Simulation summary

[optPBE-vdW] monoclinic PbSn₂HgTe₄ (P2/m): mean density of states in a window of roughly ±0.4 eV centred on EF = 0.369 states/eV per atom
[DFT (PBEsol)] PdNi5Te8 (F-43m): mean density of states in a window of roughly ±0.4 eV centred on EF = 0.592 states/eV per atom
[N12] tetragonal MgLa₂Zn₃Al₄ (P4̄m2), neutral zinc-site vacancy (V_Zn) (4-fold site), periodic cell with 30 atoms: mean density of states in a window of roughly ±0.4 eV centred on EF = 0.463 states/eV per atom
[r2SCAN+SOC] cubic Rb₂LiCdF₆ (Fm3̄m) (remark: doubtful: the average over energy may be far from the value at the Fermi level itself, and can even change the other way): mean density of states in a window of roughly ±0.4 eV centred on EF = 0.521 states/eV per atom
[DFT (PBEsol)] tetragonal Ca₂La₂Ag₈Si₇Ge (I4/mmm), small pair separation: mean density of states in a window of roughly ±0.4 eV centred on EF = 0.279 states/eV per atom, pair interaction energy (negative = attractive) = -0.020 eV
[r2SCAN+SOC] trigonal Hf₃VC₂As₂ (P3m1), neutral hydrogen interstitial defect (Hᵢ), periodic cell with 32 atoms: mean density of states in a window of roughly ±0.4 eV centred on EF = 0.377 states/eV per atom
[MS-PBEl] tetragonal Pt₅GaP (P4/mmm): mean density of states in a window of roughly ±0.4 eV centred on EF = 0.218 states/eV per atom
[vdW-DF2] hexagonal Hf₄GaAlN₂ (P6̄m2), neutral gallium-on-aluminum antisite (Ga_Al), periodic cell with 32 atoms: mean density of states in a window of roughly ±0.4 eV centred on EF = 0.327 states/eV per atom